4H-SiC (P63mc), antisite Si on the C sublattice paired with a vanadium atom occupying a Si lattice site, 4H polytype, charge state -1, C_3v symmetry by RPBE at r2SCAN's lattice → ⟨d(Si–Si)⟩ over 3 Si neighbors of the defect Si 2.184 Å